DFT results

Compound	System	Theory	Remark	Ru 3d5/2 binding energy shift relative to the substrate peak [eV]
RuAl(110) (clean surface)	surface Ru atom (bonded to 6 Al and 4 Ru, and to C and O of the adsorbate; 0.1 Å above the adsorbate-free surface's top heavy atom; one of 3 alike) beside intact adsorbed Mo(CO)6, areal coverage of 1.00 per square nanometer	RPBE ΔSCF on r²SCAN+rVV10 geometries	its lab check passed, but had no case like this; at best metastable, as a reacted form is lower	0.26